Computed values

r2SCAN meta-GGA gives Mn$_{2}$CoSn (Imm2) (remark: metallic, and in good metals electrons carry most of the heat) a Pugh ratio (K/G) of 2.40, a longitudinal sound velocity of 4.47 km s⁻¹, a transverse speed of sound of 2.31 km s⁻¹, a mean sound velocity v$_{m}$ of 2.59 km s⁻¹, a Debye characteristic temperature of 312 K and an amorphous limit of the lattice thermal conductivity of 0.83 W/mK. r²SCAN shifted to the HSE06 gap predicts that Am2Sn2O7 (Fd-3m) has an α at 589 nm (direct transitions only) of 0.00 per μm and an ideal solar conversion efficiency of a 0.5 micron thick PV cell without phonon-assisted absorption of 10.1 %. HSE06 hybrid DFT predicts that Na2AuH5 (I4mm) has a theoretical smallest direct band-gap energy E$_{g}$,dir of 2.75 eV, a bandgap calculated with spin–orbit coupling (SOC) of 1.72 eV and a theoretical SOC-corrected minimum direct gap of 2.76 eV. r²SCAN+rVV10 gives stannite Cu$_{2}$HgSiTe$_{4}$ (I$\bar{4}$2m) an elastic shear modulus of 23.8 GPa, a tensile modulus of 62.8 GPa, a Poisson ratio of 0.32, a mass density of 6.53 g/cm^3, a hydrostatic bulk modulus of 57.0 GPa and a universal anisotropy factor A$_{U}$ of 0.85. In the lab, it shows a density of 6.5416 g/cm³ (tetragonal, calculated from X-ray cell). r2SCAN meta-GGA predicts that BaAlGeH (P3m1) has an electron DOS effective mass of 1.8 m0, an effective density of states in the conduction band at 300 K of 5.9e+19 cm⁻³, a gap to the next-higher conduction band of 1.49 eV, a hole effective mass m$_{p}$* of 0.69 m0, a hole density-of-states effective mass of 1.4 m0 and an effective density of states in the valence band at 300 K of 4e+19 cm⁻³. r2SCAN meta-GGA gives Sr2In2Sn (C2/m) a volume per atom of 33.6 Å3/atom. r²SCAN+rVV10 predicts that Cs$_{4}$TlBr$_{6}$ (R$\bar{3}$) has an E$_{form}$ of -1.69 eV atom⁻¹. r2SCAN meta-GGA predicts that LaAg$_{2}$In$_{3}$ (C2/m) has a hyperbolic spectral bandwidth Δ(ħω) of 0.00 eV and a mean interband ε″ (800–2500 nm) of 48. r2SCAN meta-GGA gives PtCuAu$_{14}$ (Amm2) a nearest-neighbour bond length d(Cu–Au) of 2.81 angstrom, a nearest-neighbour bond length d(Pt–Au) of 2.83 angstrom and a first-neighbor distance r(Au–Au) of 2.84 angstrom. r²SCAN+rVV10 gives triclinic C₁₃H₁₂AgN₃S₂ (P1̄) an elastic stiffness constant C$_{45}$ of 1.1 GPa, an elastic stiffness constant C$_{46}$ of -0.6 GPa and an elastic stiffness constant C$_{56}$ of 0.6 GPa. r²SCAN+rVV10 gives CsRbIn2I8 (R-3) an electron DOS effective mass of 0.66 m0, an effective density of states in the conduction band at 300 K of 1.4e+19 cm⁻³, a gap to the next-higher conduction band of 0.27 eV, a hole effective mass m$_{p}$* of 4.4 m0, a hole density-of-states effective mass of 6.7 m0 and an effective density of states in the valence band at 300 K of 4.4e+20 cm⁻³. r²SCAN+U gives Sr$_{2}$FeSbO$_{6}$ (Fm$\bar{3}$m) an E$_{form}$ of -2.46 eV atom⁻¹. r²SCAN + SOC predicts that Sc(NO3)2(OH)·3H2O (P-1) has a spin splitting of the valence band of 0.00 meV, a valence-band spin-splitting coefficient α of 0.00 eV Å, a conduction-electron spin splitting of 0.00 meV and a coefficient α of the linear-in-k spin splitting in the conduction band of 0.00 eV Å. r2SCAN meta-GGA gives Rb$_{3}$CaMg$_{2}$F$_{9}$ (P$\bar{3}$m1) an E$_{form}$ of -3.61 eV atom⁻¹. r²SCAN+rVV10 gives C$_{12}$H$_{17}$NS (P2$_{1}$) an average QTAIM charge of C of 0.03 e, an average QTAIM charge of H of 0.05 e, an average QTAIM charge of N of -1.17 e and an average QTAIM charge of S of -0.01 e. r2SCAN meta-GGA gives CaRhAlSi2 (I-4m2) a volume per atom of 16.9 Å3/atom. r2SCAN meta-GGA gives Ca$_{4}$MgSi$_{2}$N$_{6}$ (Fddd) a hydrostatic bulk modulus of 106 GPa. r2SCAN meta-GGA predicts that AgRhF$_{6}$ (P$\bar{1}$) has an elastic stiffness constant C$_{45}$ of -0.3 GPa, an elastic stiffness constant C$_{46}$ of -6.0 GPa and an elastic stiffness constant C$_{56}$ of -11.6 GPa. r2SCAN meta-GGA gives Li$_{2}$AcReN$_{4}$ (Pmn2$_{1}$) a m$_{e}$*[001] of 1.4 m0, an electron mass parallel to the b-axis of 4.0 m0 and a m$_{e}$* along a of 5.1 m0. r2SCAN meta-GGA gives NbRhZn$_{2}$ (Pmmn) a theoretical energy gap of 0.00 eV. r2SCAN meta-GGA gives LaCuGa$_{2}$Al$_{4}$ (P4/mmm) a mean interband ε″ (800–2500 nm) of 41. r2SCAN meta-GGA predicts that Na3TaS4 (Fdd2) has an average QTAIM charge of Na of 0.87 e, an average QTAIM charge of Ta of 2.09 e and an average QTAIM charge of S of -1.18 e. r²SCAN+rVV10 gives β-HgS (F$\bar{4}$3m) an average QTAIM charge of Hg of 0.59 e and an average QTAIM charge of S of -0.59 e. r2SCAN meta-GGA gives TaCoGa (P-62m) a real part of the dielectric function at 633 nm of 17 and an ε$_{2}$ at 633 nm of 32.